Simulation summary

Hf2FeSi2 in C2/m, As substituting for Si (next to 1 Fe, 7 Hf and 1 Si), 1 in 12
functional: DFT (LDA)
N(E) within ~0.4 eV of EF: 0.575 states/eV per atom

cubic BaZrO3 in Pm-3m, cubic, barium-site lutetium, sublattice concentration 1/8
functional: DFT (r2SCAN)
a-axis length: 4.193 Å
average nearest-neighbor distance at the 12-coordinate dopant site: 2.893 Å
relative change in mean atomic volume: -0.843 %

Sb2SeTe2, neutral tellurium-on-selenium antisite defect in a sheet, supercell size: 20 atoms
functional: LAK
remark: doubtful
EA: 4.3 eV

orthorhombic PdGa3(100) surface in Cmcm, orthorhombic, 8.5 Å thick
functional: optB88-vdW
computed band gap Eg: 0.0 eV

γ-MoC in P-6m2, hexagonal, molybdenum-site bismuth, sublattice concentration 1/18
functional: r²SCAN+SOC
remark: doubtful: it includes the strain energy of another functional's geometry
ΔE_sub: 7.9 eV

monoclinic Y6Se2S3 in C2/m, monoclinic, yttrium-site hafnium (next to 6 S), sublattice concentration 1/18
functional: hybrid DFT (HSE06)
ΔE_sub: 2.2 eV

Cs2TcBr6, thin film exposing the (110) face, film thickness ~11 Å, plane indexed on the ordered lattice, I replacing the outermost Br atoms
functional: DFT (r2SCAN)
N(E) within ~0.2 eV of EF: 1.495 states/eV per atom

tetragonal NbMo7 in P4/mmm, tetragonal
functional: GAM
N(E) within ~0.4 eV of EF: 0.538 states/eV per atom

cubic V6RhCo in Pm-3, cubic, neutral cobalt-on-vanadium antisite defect, 32-atom supercell, referenced to the pure elements
functional: DFT (r2SCAN)
formation enthalpy: 0.8 eV

tetragonal Cs2NaNbOF5 in I4mm, tetragonal, niobium-site vanadium, sublattice concentration 1/4
functional: DFT-PBEsol
ΔE_sub: -1.1 eV

trigonal Sn6Ge5Si in P3m1, trigonal, neutral missing tin atom (site 6 of 6), supercell size: 36 atoms
functional: GAM
N(E) within ~0.4 eV of EF: 0.204 states/eV per atom

cubic CaYAuGe in F-43m, cubic, germanium-site gallium, sublattice concentration 1/8
functional: DFT (r2SCAN)
ΔE_sub: 0.2 eV